First-principles data

According to r2SCAN, BaGa4O7 (barium gallium oxide) [P63/m] has a shear modulus of 70.5 GPa, a Young's modulus of 183 GPa, a Poisson ratio of 0.30, a density of 5.73 g/cm³, a hydrostatic bulk modulus of 150 GPa and a universal anisotropy index of 0.15.

According to r2SCAN, Ca2YSnN (calcium yttrium tin nitride) [P4/mmm] has a plasma frequency of 1.12 eV, a rms Fermi velocity of 5.84 ×10⁵ m/s, a resistivity times mean free path of 239 ×10⁻¹⁶ Ω m², a lowest plasma frequency of 1.04 eV, a highest plasma frequency of 1.16 eV and a resistivity times mean free path along best axis of 220 ×10⁻¹⁶ Ω m².

According to r2SCAN, SrCu4P2 [R-3m] has an energy of formation of -0.5 eV per atom.

At the r2SCAN level, Hf6Sn2Si [P-62m] shows a nearest neighbours (Hf–Si) of 2.65 Å and a nearest neighbours (Hf–Sn) of 2.92 Å.

At the r2SCAN level, intermetallic La2Rh3CuGa4 [P-4m2] shows a states at the Fermi level of 0.67 per eV per atom.

At the r2SCAN level, NbPdPt [Cmcm] shows a shear modulus of 95.8 GPa, a Young's modulus of 253 GPa, a Poisson ratio of 0.32, a density of 13.9 g/cm³, a hydrostatic bulk modulus of 237 GPa and a universal anisotropy index of 0.23.

At the r2SCAN level, intermetallic Mg6FeGa2 [P-62m] shows a volume of 19 Å³ per atom.

At the r2SCAN+U shifted to the HSE06 gap level, Cs2NiAtO6 [C2/m] shows a refractive index at long wavelengths of 1.91, an electronic permittivity of 3.66, a refractive index at 589 nm of 1.99, a birefringence at long wavelengths of 0.300, a birefringence at 589 nm of 0.362 and a Abbe number of 14.

At the r2SCAN level, GaBF4 [Pnma] shows a mean Bader basin volume (Ga) of 22.5 Å³, a mean Bader basin volume (B) of 1.0 Å³ and a mean Bader basin volume (F) of 15.0 Å³.

At the r2SCAN level, Ca3Ni2Rh2As4 (calcium nickel rhodium arsenide) [P-3m1] shows a wavelength (dip in reflectance) of 670 nm and a reflectance (dip in reflectance) of 40 %.

At the r2SCAN level, intermetallic La6CoPdPt2 [R3] shows a states at the Fermi level of 0.72 per eV per atom.

At the r2SCAN shifted to the HSE06 gap level, Li4Ge5O12 [P-1] shows a refractive index at long wavelengths of 1.78, an electronic permittivity of 3.16, a refractive index at 589 nm of 1.80, a birefringence at long wavelengths of 0.044, a birefringence at 589 nm of 0.046 and a Abbe number of 55.